compound; space group; case; theory; remark; result
amorphous Ga2O3 (a-Ga2O3); -; "Ga atom (bonded to 5 O; 3.88 Å from the defect) at an O vacancy (charge +2; the missing O was bonded to 3 Ga; nearest metals Ga at 1.8 Å, Ga at 2.1 Å, Ga at 2.4 Å, Ga at 2.8 Å and Ga at 3.3 Å)"; r2SCAN meta-GGA; "such values missed their lab check; a learned potential made the glass; the structure isn't a minimum in HSE06; includes a lasting rearrangement of the glass"; "gallium-71 quadrupolar coupling C_Q 13.9 MHz; asymmetry η_Q of the quadrupole coupling tensor 0.54"
bare tetragonal SrTiO3(001), TiO2-ended; -; ordered monolayer of the amine C18H39N (R-NH2 → RNH2*, R = octadecyl); r²SCAN+rVV10 on rev-vdW-DF2 geometries; this kind of calculation missed its lab check; packing density with the lower energy per molecule (3.3 vs. 4.95) 3.30 molecules/nm²
GaAs; F-43m; As vacancy at the As core of the Lomer edge dislocation, Burgers vector 1/2⟨110⟩, line along ⟨110⟩, glide plane (001), core structure: 5/7 ring, one defect per 16.0 Å of line; HSE06 on r²SCAN geometries; "the same calculation in r2SCAN missed its lab check in Si; includes the potential of a charged line, which depends on the cell; the crystal between the cell's cores is strongly sheared"; "binding energy to the dislocation, positive if they attract, Fermi level 47% of the way up the gap, charge -1 at the core and +1 in the bulk 1.62 eV; defect–dislocation binding energy for q = +1, positive for attraction 1.39 eV; defect–dislocation binding energy for q = -1, positive for attraction 1.94 eV"
monoclinic zirconium(IV) oxide; -; (Ti_Zr–Vac_O) defect complex, charge 0, spin 1, on the O site with 3 Zr at a mean 2.09 Å, about C1 symmetry, nucleus: O with 4 Zr at 2.10 to 2.28 Å, 4.92 Å from the atom with the most spin; r²SCAN on HSE06 geometries; the sign means little, as η is near 1; oxygen-17 quadrupole coupling constant (QCC) 0.67 MHz
initially bare Pd(111), after adsorbing 15.3 O per nm²; -; 0.79 nm² cell; r²SCAN+rVV10; "a rebuilt layer, which a real surface needn't reach; its electronic state is in doubt; r2SCAN+rVV10's magnetism here may be an artefact"; "initial mean Bader charge of surface Pd later bonded to 1 added O 0.03 e; average Bader charge on surface Pd atoms with 1 added O, after surface modification 0.22 e; mean Pd–Pd back-bond length before modification, for back bonds that stay intact, surface Pd bonded to 1 of the added O 2.749 Å; avg. Pd-Pd back bond length, modified surface, intact bonds, surface Pd with 1 added O 2.739 Å"
In-on-Hf substitutional defect near the amorphous HfO2/amorphous InGaZn4O7 heterointerface; -; within a-HfO2, 2.6 Å beyond interface 1, first shell of 7 O; HISS; "one site in one model; includes a wider rearrangement of the stack; involves a charge at which the stack's own anions bond to each other; the same calculation in HSE06 missed its lab check"; E_t − E_v (+1/-1), a-InGaZn4O7 1.98 eV
vacuum-separated HfO2 (110) slab containing 6 cation planes and constructed from the tetragonal structure (space group P42/nmc); -; 2 adsorbed NH3 per face per 26 Å² surface unit cell, indices based on a 3.6 × 3.6 × 5.2 Å unit cell; r²SCAN+rVV10; "not checked against measurements; it may have no barrier to the lower form; only metastable"; "cation layer 1–2 spacing (surface layer = 1, avg. of both sides) 2.482 Å; cation layer 2–3 spacing (surface layer = 1, avg. of both sides) 2.537 Å; cation layer 3–4 spacing (surface layer = 1, avg. of both sides) 2.523 Å"
tungsten monocarbide; P-6m2; unsupported nanowire of diameter 1.86 nm with its axis along [2-1-10], made, W38C38 per period, 76 atoms in total; r2SCAN meta-GGA; magnetic here, unlike the bulk, perhaps spuriously; "largest atomic moment, m_max 0.49 μB; lowest site magnetic moment (largest moment taken as positive) -0.34 μB; net total of the atom-resolved magnetic moments (76-atom cell) 0.62 μB"
surface reaction Al(C2H5)2* + CuCl* → Al(C2H5)2Cl* + Cu* on an Al/Cu-terminated η2-CuAl(001) slab in the b < c < a axis setting; -; -; optB88-vdW//rev-vdW-DF2; this method puts whole depositions too far uphill; reaction energy for separately adsorbed reactants and products -0.01 eV
amorphous Al2O3 on an amorphous SiO2 substrate; -; "O vacancy with added 2 H (charge +2; 3.0 Å into the amorphous Al2O3 from the interface; nearest its centre are H at 1.4 Å, O at 1.9 Å and Al at 2.0 Å) in a stack"; PBEsol on HSE06 geometries; "atoms' shifts narrowly missed their lab check; one small model of the interface"; "initial-state O 1s binding energy shift due to the defect, for a single atom 1.9 Å from the defect centre 1.41 eV; initial-state Al 2p binding energy shift due to the defect, for a single atom 2.0 Å from the defect centre 1.53 eV; initial-state O 1s binding energy shift due to the defect, for a single atom 2.0 Å from the defect centre 2.04 eV; initial-state Al 2p binding energy shift due to the defect, for a single atom 2.2 Å from the defect centre 2.11 eV; initial-state O 1s binding energy shift due to the defect, for a single atom 2.3 Å from the defect centre 3.88 eV; initial-state Al 2p binding energy shift due to the defect, for a single atom 2.6 Å from the defect centre 1.46 eV"
Al2Sc; Fd-3m; unsupported (110) film with a thickness of 1.16 nm, made, 9 atomic layers, symmetric Al termination; RPBE on rescaled r²SCAN geometries; -; electronic density of states at the Fermi energy, N(E_F) 0.664 states/(eV atom)
common salt; Fm-3m; cleavage along the (110) plane, cleavage across an interplanar gap of 1.98 Å, exposing Na and Cl atoms on each side; r2SCAN meta-GGA; -; cohesive stress at a rigid separation of 2.6 Å 0.92 GPa
non-crystalline In–Ga–Zn oxide with [In]:[Ga]:[Zn] = 1:4:1; -; "O atom (bonded to 3 Ga; 2.37 Å from the defect) at an O vacancy holding two H (charge 0; as two H on metals; the missing O was bonded to 2 Ga and 1 Zn; nearest metals Ga at 1.8 Å, Ga at 2.4 Å, Zn at 2.6 Å, Ga at 3.0 Å and Ga at 3.6 Å)"; r2SCAN meta-GGA; "such values missed their lab check; a learned potential made the glass; includes a lasting rearrangement of the glass"; "¹⁷O quadrupole coupling C_Q (eQV_zz/h) 6.59 MHz; asymmetry η_Q of the quadrupole coupling tensor 0.17"
amorphous Ta2O5; -; reaction Ta-O + H2S → Ta-SH + H-O of one molecule with one Ta-O bond, at one 1.9 Å bond picked as typical, with the attacked Ta bonded to 6 O, and the leaving O to 2 Ta at an angle of 141° to the bond; PBE0-D3(BJ) on r²SCAN+rVV10 geometries; "a learned potential made the glass; the attacked bond doesn't fully break"; "calculated Γ-point band gap of the cell at the transition state 5.18 eV; calculated E_g(Γ) of the product cell 4.59 eV"
diffusion of the interstitial H along the coincidence interface of Al-terminated θ-CuAl2(001) with TiN(001); -; near-coincidence 1:4 cell, rotated through 0°, TiN layer under 0.3% and 0.3% in-plane strain; r2SCAN meta-GGA; "this method missed its lab check; an idealized interface"; "diffusion barrier along [010] 1.12 eV; diffusion barrier along [-100] 1.12 eV; lowest activation energy for migration along the boundary minus that in the bulk 1.03 eV; migration barrier in the easiest direction minus the bulk's, plus the segregation energy 0.55 eV"
SiH3CH3(ads) → SiH2CH3(ads) + H(ads) on Si-terminated CoSi2(111) at an EtCp precoverage of 3.4 nm⁻²; -; lateral cell area: 1.49 nm²; rev-vdW-DF2; "this method missed its lab check on clean surfaces' barriers; the layer has a lower arrangement that the search missed; the barrier may be too high, as the path starts above the reactants' lowest state; the clean surface's cell may differ in width; it binds differently on the clean surface"; ΔΔE_TS (covered − clean, each vs. gas phase) 1.01 eV